{"formula": "the reaction C2H5* → CH3* + CH2* on Rh(111)", "xc": "harmonic transition-state theory on optB88-vdW//rev-vdW-DF2", "remark": "the same calculation in rev-vdW-DF2 missed its lab check on barriers", "log10 of the forward rate constant in s⁻¹ (200 °C)": 1.8, "log10 of the forward rate constant in s⁻¹ (300 °C)": 3.8, "log10 of the forward rate constant in s⁻¹ (400 °C)": 5.1, "log10 of the backward rate constant in s⁻¹ (300 °C, per site at unit coverages)": 5.2}
{"formula": "surface reaction SiF(ads) → F(ads) + Si(ads) on Mo(321)", "xc": "harmonic transition-state theory on rev-vdW-DF2", "remark": "this method missed its lab check on barriers", "log10 of the forward rate constant in s⁻¹ (200 °C)": 7.5, "log10 of the forward rate constant in s⁻¹ (300 °C)": 8.4, "log10 of the forward rate constant in s⁻¹ (400 °C)": 9.0, "log10 of the backward rate constant in s⁻¹ (300 °C, per site at unit coverages)": 2.4}